First-principles data

We ran r2SCAN on an O atom (bonded to 2 In and 1 Zn; 3.72 Å from the defect) at an O vacancy holding two H (charge +2; as one H on metal and a hydroxyl; the missing O was bonded to 3 In; nearest metals In at 2.0 Å, In at 2.1 Å, In at 2.3 Å, Zn at 3.1 Å and In at 3.2 Å) in amorphous InGaZnO4 (remark: not checked against measurements; a learned potential made the glass; without the cell's charged background, about 0.2 eV higher per unit of positive charge; with the core hole its sign may differ) and found that its initial-state O 1s binding-energy shift (relative to its element's mean in the defect-free film) is -0.49 eV and its initial-state O 1s binding-energy shift (relative to the same atom without the defect) is 0.01 eV.

We ran r2SCAN on an O atom (bonded to 1 In and 2 Ga; 3.41 Å from the defect) at an O vacancy holding one H (charge +1; as H on metal; the missing O was bonded to 2 In, 1 Ga and 1 Zn; nearest metals Ga at 1.7 Å, In at 2.1 Å, In at 2.6 Å, Zn at 2.6 Å and Ga at 3.7 Å) in amorphous In-Ga-Zn oxide (In:Ga:Zn = 1:3:2) (remark: not checked against measurements; a learned potential made the glass; without the cell's charged background, about 0.2 eV higher per unit of positive charge; with the core hole its sign may differ) and found that its initial-state O 1s binding-energy shift (relative to its element's mean in the defect-free film) is -0.14 eV and its initial-state O 1s binding-energy shift (relative to the same atom without the defect) is 0.09 eV.

We ran r2SCAN on an O atom (bonded to 3 In and 2 Zn; 3.59 Å from the defect) at interstitial H (charge -1; as H on metal; nearest metals Zn at 1.6 Å, In at 2.3 Å, In at 2.5 Å, Zn at 2.8 Å and In at 3.1 Å) in amorphous indium zinc oxide with an atomic In:Zn ratio of 1:2 (remark: not checked against measurements; a learned potential made the glass; the structure isn't a minimum in HSE06; usually not the lowest form at this charge; includes a lasting rearrangement of the glass; without the cell's charged background, about 0.2 eV higher per unit of positive charge; with the core hole its sign may differ) and found that its initial-state O 1s binding-energy shift (relative to its element's mean in the defect-free film) is -0.56 eV and its initial-state O 1s binding-energy shift (relative to the same atom without the defect) is -0.24 eV.

When an O atom (bonded to 2 In and 1 Zn; 3.53 Å from the defect) at interstitial H (charge +1; as a hydroxyl; nearest metals In at 2.6 Å, Zn at 2.7 Å, In at 2.7 Å, In at 2.7 Å and In at 2.8 Å) in amorphous In-Ga-Zn oxide (In:Ga:Zn = 2:1:2) is calculated with r2SCAN (remark: not checked against measurements; a learned potential made the glass; without the cell's charged background, about 0.2 eV higher per unit of positive charge; with the core hole its sign may differ), the initial-state O 1s binding-energy shift (relative to its element's mean in the defect-free film) is -0.41 eV and the initial-state O 1s binding-energy shift (relative to the same atom without the defect) is 0.09 eV.